DFT results

Q: What does r²SCAN give for Y4CSe3 in Cmmm?
A: The real permittivity ε′ at 633 nm is 3.2 and the ε_2 at 633 nm is 5.0.

Task: estimate the r2SCAN+rVV10 result for Cs2KSn2Cl7 in I4/mmm.
Answer: ab-plane effective electron mass 0.25 m₀ and electron effective mass m_e* along the c direction 8.4 m₀

Task: estimate the r²SCAN result for Ru2TaAl in P4/mmm.
Answer: mean Bader basin volume V_Bader of Ru 20.0 Å3, mean Bader basin volume V_Bader of Ta 12.5 Å3 and mean Bader basin volume V_Bader of Al 5.6 Å3

Q: What does r2SCAN+rVV10 give for Zn4MnTe5 in P3m1?
A: The mean Bader charge on zinc atoms is 0.60 e, the mean Bader charge on manganese atoms is 0.96 e and the mean Bader charge on tellurium atoms is -0.67 e.